Simulation summary

- Zn6SSe4Te (space group #156): r2SCAN+rVV10 computed direct gap Eg,dir 0.916 eV
- NiPt (space group R-3m), +2.25% biaxial strain in the (10-10) plane: DFT-LDA magnetic moment per atom 0.49 Bohr magnetons per atom; vs lab value: unstrained NiPt (disordered, Fm-3m): saturation moment per atom = 0.25 μB (disordered, vibrating sample magnetometer)
- KSnH (space group #40): HSE computed direct gap Eg,dir 0.979 eV
- TaMoGe2Si2 (space group #38): PET-MAD-S 1.6 (machine-learned potential) average volume per atom 14.6 Å³ per atom
- Ra2YMoO6 (space group #225), (001)-plane biaxial strain: -0.75%: PET-MAD-S 1.6 (machine-learned potential) lowest optical phonon frequency at Γ (imaginary shown as negative) 65.64 1/cm
- Hg2Cu3S5 (space group #160): DFT-LDA density of states within about 0.2 eV of the Fermi energy 0.606 states/eV per atom
- TaMo2 (space group #67): r²SCAN intrinsic resistivity at 300 K 6.6 uOhm cm
- Ru5Ni (space group #187), uniaxially strained by +3.6% along [1-100]: GGA-PBEsol average volume per atom 13.2 Å³ per atom
- zinc-blende Si0.5Ge0.5, (110)-plane biaxial strain: +2.4%: MS2 computed band gap 0.78 eV; vs lab value: Si0.5Ge0.5 (alloy, amorphous): optical gap = 1.43 eV (film, hydrogenated a-Si,Ge:H, about 50 at.% Ge, magnetron sputtered, Tauc plot)
- Pb4Sn2S2Te3Se (space group #5): HSE12 average volume per atom 30.6 Å³ per atom
- InBSb2 (space group #115), uniaxially strained by +1% along [100]: PET-OMat-S (machine-learned potential) average volume per atom 26.5 Å³ per atom
- Sb4O2S2TeSe (space group #8): GGA-PBEsol (remark: doubtful: it includes the strain energy of another functional's geometry) E_form -0.53 eV/atom
- MnCaSe2 (space group R-3m): GGA-PBEsol (remark: not the ground state) magnetic moment per atom 1.25 Bohr magnetons per atom
- Co2Si (space group P-62m): r2SCAN+SOC magnetic moment per atom 0.68 Bohr magnetons per atom
- WSi2C3 (space group #156): r²SCAN lattice constant a 3.095 Å, unit cell dimension c 8.089 Å, D_calc 6.830 g/cm³, average nearest-neighbor distance ⟨dNN⟩ 1.910 Å
- KI2 (space group #12): PET-OMAD-S (machine-learned potential) ω_max(Γ) of the simulation cell 153.7 1/cm